{"compound": "LaSn2Sb2", "space_group": "Cmcm", "method": "r2SCAN+rVV10", "formation energy per atom [eV/atom]": -0.54}
{"compound": "Cr6RuIr5", "space_group": "Immm", "method": "r2SCAN", "formation energy per atom [eV/atom]": -0.17}
{"compound": "LiV3O6", "space_group": "P1", "method": "r2SCAN+U", "formation energy per atom [eV/atom]": -2.47}
{"compound": "Ca3Al2N4", "space_group": "C2/m", "method": "r2SCAN", "formation energy per atom [eV/atom]": -1.31}
{"compound": "La2Mg15Zn2", "space_group": "R-3m", "method": "r2SCAN", "formation energy per atom [eV/atom]": -0.07}
{"compound": "Fr2PuO4", "space_group": "I4/mmm", "method": "r2SCAN+U", "formation energy per atom [eV/atom]": -2.38}
{"compound": "LaSc5In3", "space_group": "P-62m", "method": "r2SCAN", "formation energy per atom [eV/atom]": -0.43}
{"compound": "Pt3Ge4", "space_group": "R-3m", "method": "r2SCAN", "formation energy per atom [eV/atom]": -0.37}
{"compound": "Ti2AuZn", "space_group": "Pmmm", "method": "r2SCAN", "formation energy per atom [eV/atom]": -0.36}
{"compound": "Cs2CrF6", "space_group": "Fm-3m", "method": "r2SCAN+U", "formation energy per atom [eV/atom]": -2.99}
{"compound": "YSc2Au3", "space_group": "P4/mmm", "method": "r2SCAN", "formation energy per atom [eV/atom]": -0.87}
{"compound": "Cr2PaNpO8", "space_group": "C2", "method": "r2SCAN+U", "formation energy per atom [eV/atom]": -3.01}
{"compound": "Mg3Pd2Al", "space_group": "Fd-3m", "method": "r2SCAN", "formation energy per atom [eV/atom]": -0.65}
{"compound": "PdPtCuZn", "space_group": "F-43m", "method": "r2SCAN", "formation energy per atom [eV/atom]": -0.43}
{"compound": "ordered Sr0.5Ca0.5Pt4B", "space_group": "P6/mmm", "method": "r2SCAN", "formation energy per atom [eV/atom]": -0.73}
{"compound": "Sr2Ag3Ga2", "space_group": "Cmcm", "method": "r2SCAN", "formation energy per atom [eV/atom]": -0.32}
{"compound": "LiLa2Ir4Ge3", "space_group": "P-4m2", "method": "r2SCAN", "formation energy per atom [eV/atom]": -0.82}
{"compound": "Na6CdBr2Cl6", "space_group": "Fm-3m", "method": "r2SCAN+rVV10", "formation energy per atom [eV/atom]": -1.90}
{"compound": "Ca3La2Ir2", "space_group": "C2/m", "method": "r2SCAN", "formation energy per atom [eV/atom]": -0.49}
{"compound": "Ti4C3N", "space_group": "Pm-3m", "method": "r2SCAN", "formation energy per atom [eV/atom]": -1.26}
{"compound": "LiAgIn2S4", "space_group": "I-4", "method": "r2SCAN", "formation energy per atom [eV/atom]": -0.85}
{"compound": "Er2Al", "space_group": "Pnma", "method": "r2SCAN", "formation energy per atom [eV/atom]": -0.35}
{"compound": "VPt", "space_group": "Pmma", "method": "r2SCAN", "formation energy per atom [eV/atom]": -0.64}
{"compound": "CmMnSbO", "space_group": "P4/nmm", "method": "r2SCAN", "formation energy per atom [eV/atom]": -1.85}